Calculated properties

formula	symmetry	theory	result
Tl2Ti(IO3)6	R-3	r²SCAN	mean Bader charge (Tl) 0.86 e; mean Bader charge (Ti) 2.40 e; mean Bader charge (I) 2.71 e; mean Bader charge (O) -1.13 e
Mg3Sb2 (magnesium antimonide)	Fdd2	r2SCAN+rVV10	mean Bader charge (Mg) 1.55 e; mean Bader charge (Sb) -2.33 e
TaNbZn2	P4/mmm	r²SCAN	mean Bader charge (Ta) 0.56 e; mean Bader charge (Nb) 0.58 e; mean Bader charge (Zn) -0.57 e
C5H4CuO4	P41212	r2SCAN+rVV10	mean Bader charge (Cu) 1.24 e; mean Bader charge (H) 0.09 e; mean Bader charge (C) 0.65 e; mean Bader charge (O) -1.21 e
Tl2SrPuSe4	P2/m	r2SCAN+rVV10	mean Bader charge (Tl) 0.56 e; mean Bader charge (Sr) 1.48 e; mean Bader charge (Pu) 1.81 e; mean Bader charge (Se) -1.10 e
Ru5Rh	Amm2	r²SCAN	mean Bader charge (Ru) 0.04 e; mean Bader charge (Rh) -0.19 e
RhCuZn2	Fm-3m	r²SCAN	mean Bader charge (Rh) -0.69 e; mean Bader charge (Cu) 0.01 e; mean Bader charge (Zn) 0.34 e
LaAg7Zn5	Imm2	r²SCAN	mean Bader charge (La) 1.55 e; mean Bader charge (Ag) -0.27 e; mean Bader charge (Zn) 0.07 e
Ca3Zn2Sn3	Cmcm	r²SCAN	mean Bader charge (Ca) 1.36 e; mean Bader charge (Zn) -0.32 e; mean Bader charge (Sn) -1.15 e
Y2Mg3Pd2	C2/m	r²SCAN	mean Bader charge (Y) 1.57 e; mean Bader charge (Mg) 0.76 e; mean Bader charge (Pd) -2.70 e
C14H8BrFe2NO6S2	P-1	r2SCAN+rVV10	mean Bader charge (Br) -0.09 e
SrCaZnGa	Amm2	r²SCAN	mean Bader charge (Sr) 1.27 e; mean Bader charge (Ca) 1.30 e; mean Bader charge (Zn) -1.16 e; mean Bader charge (Ga) -1.42 e
RhAsS	Pca2_1	r²SCAN	mean Bader charge (Rh) 0.20 e; mean Bader charge (As) 0.33 e; mean Bader charge (S) -0.53 e
ZrAu2Al2	P4/nmm	r²SCAN	mean Bader charge (Zr) 1.61 e; mean Bader charge (Au) -2.60 e; mean Bader charge (Al) 1.79 e
BaHgGa2Br8	R-3	r2SCAN+rVV10	mean Bader charge (Ba) 1.61 e; mean Bader charge (Hg) 0.00 e; mean Bader charge (Ga) 1.42 e; mean Bader charge (Br) -0.56 e
La3Ir2Zn3	Cmcm	r²SCAN	mean Bader charge (La) 1.37 e; mean Bader charge (Ir) -1.59 e; mean Bader charge (Zn) -0.31 e
TaMoS4	Pm	r2SCAN+rVV10	mean Bader charge (Ta) 1.89 e; mean Bader charge (Mo) 1.30 e; mean Bader charge (S) -0.80 e
Na5Tb4Si4O16F	I-4	r²SCAN	mean Bader charge (Na) 0.89 e; mean Bader charge (Tb) 2.25 e; mean Bader charge (Si) 3.30 e; mean Bader charge (O) -1.61 e; mean Bader charge (F) -0.85 e
Rb2Sn2S5	C2/c	r2SCAN+rVV10	mean Bader charge (Rb) 0.82 e; mean Bader charge (Sn) 1.61 e; mean Bader charge (S) -0.97 e
Pd7Te3	C2/m	r²SCAN	mean Bader charge (Pd) -0.12 e; mean Bader charge (Te) 0.27 e
Sc2AgAl3	P-6m2	r²SCAN	mean Bader charge (Sc) 1.42 e; mean Bader charge (Ag) -1.94 e; mean Bader charge (Al) -0.30 e
Fe3Co2Ga3	R3m	r²SCAN	mean Bader charge (Fe) 0.12 e; mean Bader charge (Co) -0.30 e; mean Bader charge (Ga) 0.08 e
MnNi9Sn2	P4/mmm	r²SCAN	mean Bader charge (Mn) 0.69 e; mean Bader charge (Ni) -0.20 e; mean Bader charge (Sn) 0.56 e
CaScAs	P4/nmm	r²SCAN	mean Bader charge (Ca) 1.35 e; mean Bader charge (Sc) 0.78 e; mean Bader charge (As) -2.13 e